Computed values

compound & space group & system & method & remark & result \\
\hline
C2 Rh1 U2 & I4/mmm, No. 139 & substitutional Si on the C site, 1 in 10 & PBEsol & - & density of electronic states g(E) within roughly 0.4 eV on either side of the Fermi level 1.680 states/eV per atom; spin polarization near the Fermi level 38.19 %; M$_{tot}$ per cell 7.996 μ_B; largest local magnetic moment (spin contribution) 1.168 μ_B \\
hexagonal Ir$_3$LaNi$_2$ & P6/mmm & neutral vacant La site, 36-site supercell & PBEsol & - & density of electronic states g(E) within roughly 0.4 eV on either side of the Fermi level 1.046 states/eV per atom \\
monoclinic S$_4$Se$_4$TaW$_3$ & Pm & - & GFN1-xTB (tight binding) & - & density of electronic states g(E) within roughly 0.4 eV on either side of the Fermi level 0.347 states/eV per atom \\
orthorhombic Au$_5$Pd$_5$Sr$_2$ & Pmmm & substitutional Na impurity at the Sr site (next to 6 Au and 12 Pd), substituted fraction x = 1/4 & r²SCAN & - & density of electronic states g(E) within roughly 0.4 eV on either side of the Fermi level 0.467 states/eV per atom \\
SnZr2MoS8 & C2/m & - & LDA & - & density of electronic states g(E) within roughly 0.4 eV on either side of the Fermi level 0.395 states/eV per atom \\
LaCo2BP & I4mm & neutral P-on-B antisite, 25-atom cell & HSE06 & - & density of electronic states g(E) within roughly 0.4 eV on either side of the Fermi level 0.329 states/eV per atom \\
TiOBr & Pmmn & Se substituting for Br, 1 in 8 & r2SCAN+D3(BJ) & doubtful: the cells may differ in a second way, such as a distortion that only some of them made, so their differences needn't come from the stated change & density of electronic states g(E) within roughly 0.4 eV on either side of the Fermi level 0.603 states/eV per atom \\
trigonal As$_2$MnSc$_3$Zr$_3$ & P31m & substitutional Na impurity at the Zr site, substituted fraction x = 1/9 & HSE06 & - & density of electronic states g(E) within roughly 0.4 eV on either side of the Fermi level 0.577 states/eV per atom \\
trigonal Co$_7$Fe$_5$ & P3m1 & substitutional Ir impurity at the Co site (site 7 of 7), x_Ir = 4.76% & PBEsol & doubtful & density of electronic states g(E) within roughly 0.4 eV on either side of the Fermi level 1.376 states/eV per atom; spin polarization near the Fermi level -4.92 %; M$_{tot}$ per cell 41.97 μ_B; largest local magnetic moment (spin contribution) 2.169 μ_B \\
rhombohedral GaNb$_2$Zn$_3$ & R$\bar{3}$m & substitutional Zr impurity at the Nb site, substituted fraction x = 1/8 & MS1 & - & density of electronic states g(E) within roughly 0.4 eV on either side of the Fermi level 0.451 states/eV per atom \\
MoSn3S4Te4 & Cm & Se substituting for Te (4-fold site), 1 in 8 & r²SCAN & doubtful: the cells may differ in a second way, such as a distortion that only some of them made, so their differences needn't come from the stated change & density of electronic states g(E) within roughly 0.4 eV on either side of the Fermi level 0.377 states/eV per atom \\
SnPt7Al4 & Cm & close pair & OFR2 & - & density of electronic states g(E) within roughly 0.4 eV on either side of the Fermi level 0.318 states/eV per atom \\
Y2IrNiB2N2 & P-4m2 & neutral B-on-Ni antisite, 32-atom cell & r²SCAN & - & density of electronic states g(E) within roughly 0.4 eV on either side of the Fermi level 0.274 states/eV per atom \\
tetragonal AlLa$_2$Pt$_4$Zn$_3$ & P$\bar{4}$m2 & neutral La-on-Pt antisite defect (site 2 of 3), 30-site supercell & HSE06 & - & density of electronic states g(E) within roughly 0.4 eV on either side of the Fermi level 0.522 states/eV per atom \\
orthorhombic Pd$_3$Te$_2$ & Cmcm & substitutional Pt impurity at the Pd site (9-fold site), x_Pt = 16.7% & PBEsol & - & density of electronic states g(E) within roughly 0.4 eV on either side of the Fermi level 0.509 states/eV per atom \\
monoclinic B$_2$CoNi$_4$Pd & Pm & - & PBEsol & - & density of electronic states g(E) within roughly 0.4 eV on either side of the Fermi level 0.904 states/eV per atom; spin polarization near the Fermi level -26.61 %; largest local magnetic moment (spin contribution) 1.079 μ_B \\